ωB97M-V/SMD//B3LYP-D4 with no outer waters gives the aqueous [Fe(CH2N5)(OH)(H2O)4] complex (octahedral, quintet, ligand bound by 1 ring N; ligand, in any protonation state: 5-aminotetrazolate) a HOMO energy of -8.168 eV, a LUMO energy (may be a diffuse state) of 0.606 eV, an implicit solvation energy of -183.8 kJ/mol and a total dipole moment of 9.87 D.
ωB97M-V/SMD//B3LYP-D4 with no outer waters gives [Fe(C4H4O6)(OH)(H2O)3]⁻ in aqueous solution (distorted trigonal bipyramidal, quintet, ligand bound by 1 carboxyl O, protonated at alcohol O ×2; ligand, in any protonation state: L-tartrate) a HOMO energy of -8.200 eV, a LUMO energy (may be a diffuse state) of 0.748 eV, an implicit solvation energy of -299.2 kJ/mol and a total dipole moment (COM origin) of 3.19 D.
ωB97M-V/SMD//B3LYP-D4 with no outer waters predicts that aqueous [Cu(CH2N5)2(OH)(H2O)2]⁻ (square pyramidal, doublet, ligand bound by 2 ring N; ligand, in any protonation state: 5-aminotetrazolate) has a HOMO energy of -8.576 eV, a LUMO energy (may be a diffuse state) of 0.013 eV, an implicit solvation energy of -279.7 kJ/mol and a total dipole moment (COM origin) of 3.28 D.
ωB97M-V/SMD//B3LYP-D4 with no outer waters predicts that [Y(C5H7O2)(OH)(H2O)5]+ in aqueous media (square antiprismatic, singlet, ligand bound by 2 carbonyl O; ligand, in any protonation state: acetylacetonate) has a HOMO energy of -8.746 eV, a LUMO energy (may be a diffuse state) of 0.461 eV, an implicit solvation energy of -326.7 kJ/mol and a total dipole moment (COM origin) of 8.19 D.